Computed values

Formula; Space group; System; Functional; Remark; Result
hafnium dioxide; Pca21; fluorine–hydrogen defect pair (F(O)–H(i)), in its lowest form at each charge; DD-r2SCAN; not checked against measurements; "relaxation volume ΔV_rel of the 0 charge state 2.7 Å3; slope of the defect formation energy versus biaxial strain in the (001) plane (tensile positive) for charge state 0 -8 meV/%; strain coefficient of the formation energy for uniaxial stress along [100], tension positive, charge state q = 0 11 meV/%"
Ni(CH2CHCH2)2* + H* → Ni(CH2CHCH2)* + CH3CHCH2* step on the (111) surface of Ni; -; -; optB88-vdW//rev-vdW-DF2; this method puts whole depositions too far uphill; ΔE of reaction with adsorbates at infinite separation -0.09 eV
amorphous InGaZnO4; -; "Ga atom (bonded to 4 O; 3.38 Å from the defect) at an O vacancy holding two H (charge +2; as one H on metal and a hydroxyl; the missing O was bonded to 2 In and 1 Zn; nearest metals In at 2.0 Å, In at 2.3 Å, Zn at 2.7 Å, Ga at 3.4 Å and Ga at 3.6 Å)"; HSE06 on r2SCAN geometries; "such values missed their lab check; a learned potential made the glass; the structure isn't a minimum in HSE06; the sign means little, as η is near 1"; ⁷¹Ga NMR quadrupolar coupling parameter C_Q 13.9 MHz
gaseous WO2S; -; name: dioxosulfidotungsten; ωB97M-V without VV10//ωB97X-D3(BJ); -; μ 4.71 D
neutral Cu atom interacting with a neutral Os atom in vacuum; -; lowest electronic state found, head-on collision, by centre-of-mass energy; scalar-relativistic CCSD(T); "not checked against measurements; lacks spin-orbit coupling, which matters here"; "minimum interatomic separation R_min in a collision at 1 eV 1.871 Å; minimum interatomic separation R_min in a collision at 30 eV 1.340 Å; minimum interatomic separation R_min in a collision at 100 eV 1.087 Å"
HZO; P21; phosphorus atom occupying an oxygen lattice site (PO), an ordered alloy, on the 2a site with 2 Zr + 1 Hf + 1 O neighbours at a mean 2.21 Å; DFT-r2SCAN; -; "Q_Bader(P), q = +5 2.35 e; Q_Bader(P), q = +3 1.04 e; Q_Bader(P), q = +1 -0.24 e; Q_Bader(P), q = -1 -1.32 e"
decomposition of surface-bound SiF2 to surface-bound SiF and fluorine adatom on Ir(111); -; -; rev-vdW-DF2; this method missed its lab check; "activation barrier relative to the adsorbed reactant 1.28 eV; apparent activation energy relative to the gas-phase reactant -1.88 eV"
an isolated pair of neutral Fe and In atoms; -; lowest electronic state found; scalar-relativistic r2SCAN; -; "energy of the next electron configuration found above the lowest at 2.2 Å separation 0.35 eV; energy of the next electron configuration found above the lowest at 2.4 Å separation 0.24 eV"
Co (0001), bare; -; "reaction MoO2Cl2 → MoOCl2* + O* at a full inhibitor layer of (dimethylamino)trimethylsilane (bound by SiMe3(NMe2) → SiC5H14N* + ½ H2; 2.0 per nm²), 1.47 nm² cell, gas at 10 Pa"; transition-state theory on rev-vdW-DF2//r2SCAN+rVV10; "not checked against measurements; its electronic state is in doubt; with estimated vibrations"; base-10 logarithm of the unimolecular rate constant from the adsorbed state in s⁻¹ at 400 °C 6.1
decomposition of surface-bound CH3NH2 to surface-bound CH3NH and hydrogen adatom on Rh(111); -; -; harmonic transition-state theory on rev-vdW-DF2; this method missed its lab check on barriers; "decadic logarithm of the forward rate coefficient in s⁻¹ at 200 °C 1.8; decadic logarithm of the forward rate coefficient in s⁻¹ at 300 °C 3.9; decadic logarithm of the forward rate coefficient in s⁻¹ at 400 °C 5.3; base-10 logarithm of the per-site reverse rate constant in s⁻¹ at 300 °C and unit coverages 4.0; log10 of the reaction probability per gas-surface collision at 300 °C -1.6"
Al–Br bond cleavage (Al(N(CH3)2)3Br* → Al(N(CH3)2)3* + Br*) on the Al/Sc termination of Al3Sc(111); -; -; r2SCAN+rVV10//rev-vdW-DF2; this method puts whole depositions too far uphill; ΔE of reaction with adsorbates at infinite separation -0.12 eV
elementary step SiClCH3* → CH3* + SiCl* on Si-terminated IrSi(011) (b < a < c setting); -; -; RPBE//rev-vdW-DF2; -; activation barrier relative to the adsorbed reactant 0.95 eV